[DFT-HSE06] interstitial C defect in the near-interface region of a SiO₂/4H-SiC(1-100) stack, 3.9 Å into the 4H-SiC from interface 1, bonded to 1 C + 2 Si at charge +2, bonded to 1 C + 3 Si at charge -2 (remark: one site in one model; this method missed its lab check): A_iso(C-13) at the site of maximum spin density, q = +1 = 21.8 MHz